Simulation summary

With PBE+D3(BJ), we obtain for ZrPI (P3m1) a static ε_r of 19.7. With DFT (PBE), we obtain for scandium aluminum gallium nitride (Sc2AlGaN4) (No. 8) a static ε_r of 64.9. With DFT (PBEsol), we obtain for Zr2HfGeO8 (No. 82) a static ε_r of 24.3. Calculations on Ag4Br3Cl (No. 221) with DFT (PBE) yield a static ε_r of 21.1. Experimentally, HfTiO4 (Pbcn) has a static permittivity of 33.3 (ceramic, quenched (high) form). With DFT (PBEsol), we obtain for HfTiO4 (hafnium titanate) (No. 88) a static ε_r of 31.2. Calculations on yttrium scandium indium fluoride (Y2ScInF12) (No. 121) with DFT (PBEsol) yield a static ε_r of 8.4. Calculations on Ga2Al2SbAs3 (No. 42) with DFT (PBEsol) (remark: doubtful) yield a static ε_r of 15.5. Calculations on Zn2SiGeN4 (No. 4) with DFT (PBE) yield a static ε_r of 10.2.